{"formula": "O at the asymmetric 52.2° grain boundary (3 -4 0)/(2 -11 10) (Σ75) in fcc Ir", "case": "lowest configuration found in the search, areal density 1.8 solute atoms/nm²", "xc": "r2SCAN meta-GGA", "remark": "the solute changed the boundary's structure", "shortest O-Ir distance [Å]": 1.91, "mean Bader charge of the O solute atoms [e]": -0.89, "mean Voronoi volume of the O solute atoms [Å³]": 13.6}